Simulation summary

- CaRuCoSi2 (100) (space group #119), 12.0 Å film: PBEsol mean density of states in a window of roughly ±0.2 eV centred on E_F 0.625 states/eV per atom
- RuCo8S8 (space group #139): r2SCAN lattice parameter along the a axis 6.917 angstrom, lattice constant c 9.786 angstrom
- In2Ga2N3As (space group #156): optB88-vdW mean density of states in a window of roughly ±0.4 eV centred on E_F 0.074 states/eV per atom
- NaLi3S4 (space group #21): PBEsol hole effective mass (harmonic mean over directions) 0.763 m0, Voigt–Reuss–Hill shear modulus 7.43 GPa, modulus of elasticity (Hill average) 20.45 GPa, max. Γ phonon freq. (computed cell) 516.3 cm-1, Hill-averaged Poisson ratio 0.376, longitudinal wave speed c_L in a polycrystal 4.822 km/s
- LaNi2Ga (space group R-3m), Co substituting for Ni, 1 in 16: HSE06 mean density of states in a window of roughly ±0.4 eV centred on E_F 0.510 states/eV per atom
- Zr3Ti2N5 (space group #71): PBEsol V/N 10.8 Å³/atom
- B4NP2As (space group #8), Si_B (next to 3 As and 1 P), 1 in 16: SevenNet-0 (machine-learned potential) (remark: doubtful: it relaxed to a cell whose proportions differ from the given one's by over 8%) substitutional energy 1.36 eV
- La2NBi (space group P4/nmm), (100) surface, 7.2 Å film: HSE06 (remark: doubtful: it includes the strain energy of another functional's geometry) surface energy σ 0.92 J m-2
- Ba2SrMg (110) (space group #123), 12.2 Å film: MS0 (remark: doubtful: it includes the strain energy of another functional's geometry) surface energy σ 0.35 J m-2
- YbPb3, (111) film, about 8 Å thick, with Pd for the outermost Pb: HSE06 computed energy band gap 0.00 eV
- chalcopyrite CuGaTe2 (space group I-42d), Se substituting for Cu, 1 in 16: HSE06 (remark: doubtful: it includes the strain energy of another functional's geometry) substitutional energy 2.52 eV
- LaRhP (space group #109), Sb_P, 1 in 10: HSE06 mean density of states in a window of roughly ±0.4 eV centred on E_F 0.426 states/eV per atom
- Ga4AlN3P2 (space group #5), Zn_Ga (4-fold site), 1 in 12: PBEsol (remark: doubtful: the moment doesn't fit the electron count, so bands are partly filled on this k-mesh) computed largest energy gap near the Fermi level 1.167 eV, computed ε(lowest unoccupied) − ε(highest occupied) 0.000 eV
- KTaO3 (space group #15), Ca_K, 1 in 8: PET-OMat-S (machine-learned potential) substitutional energy -1.56 eV
- TaMn4Al3 (110) (space group #123), 4.2 Å film: r2SCAN surface energy σ 1.71 J m-2
- In5N2PAs2 (space group #8), Cu_i[0], 30-atom cell: r2SCAN mean density of states in a window of roughly ±0.4 eV centred on E_F 0.094 states/eV per atom
- L12 TiAl3, Au_Al, 1 in 24: r2SCAN substitutional energy -0.95 eV
- GeSiO4 (space group Pmmm), S substituting for O (next to 3 Ge), 1 in 32: r2SCAN lattice parameter along the a axis 2.781 angstrom, b lattice parameter 6.109 angstrom, lattice constant c 6.266 angstrom, average bond length at the dopant site (3 nearest neighbors) 2.087 angstrom, per-atom volume change ΔV/V_0 3.733 %
- SrHOCl (11-20) (space group #186), 4.1 Å film: AM05 (remark: doubtful: it includes the strain energy of another functional's geometry) surface energy σ 0.47 J m-2
- CaLa2Se4 (space group P2/m), neutral Se vacancy (5-fold site), 28-atom cell: PBEsol (remark: doubtful: the moment doesn't fit the electron count, so bands are partly filled on this k-mesh) net spin magnetic moment per cell 1.333 μ_B, highest spin moment of any atom 0.093 μ_B
- NbFeSe2 (space group #14), 2D sheet, 2 layers: rVV10 total magnetic moment per atom 0.46 μB/atom
- RbK2Bi (space group #187), Na_K (next to 3 Bi and 6 K), 1 in 12: MS1 (remark: doubtful: it includes the strain energy of another functional's geometry) substitutional energy 0.01 eV
- ScTiCo2 (space group #123): PBEsol mean density of states in a window of roughly ±0.2 eV centred on E_F 0.811 states/eV per atom, average v_F 3.129 10⁵ m/s, spin polarization P close to the Fermi level 4.38 %, highest spin moment of any atom 0.467 μ_B
- NaLi2Sb (space group Fm-3m), (110) surface, 7.2 Å film: HISS+SOC ionization energy 4.17 eV
- FrCuAs (space group C2/m): PBEsol V/N 30.9 Å³/atom
- Y8CSe3S4 (space group #166), C_S[0] (site 2 of 2), 32-atom cell: PBEsol mean density of states in a window of roughly ±0.4 eV centred on E_F 0.317 states/eV per atom
- Rb5H3Cl2 (010) (space group #12), 4.3 Å film: HSE06 (remark: doubtful: the cells may differ in a second way, such as a distortion that only some of them made, so their differences needn't come from the stated change) computed minimum direct energy gap 3.743 eV
- TiV3In2 (space group #38): HSE06 K_0 138 GPa
- RuTlF6 (space group #166): PBEsol electron effective mass 2.11 m0
- Y3RhGa3Si2 (space group #189): PET-OMat-S (machine-learned potential) K_0 91 GPa
- Fe2Zr2CSi2 (100) (space group #12), 11.9 Å film: r2SCAN (remark: doubtful) total magnetic moment per atom 0.20 μB/atom
- SrCa2Zn2 (100) (space group #65), 4.4 Å film: PBEsol+D3(BJ) mean density of states in a window of roughly ±0.2 eV centred on E_F 0.913 states/eV per atom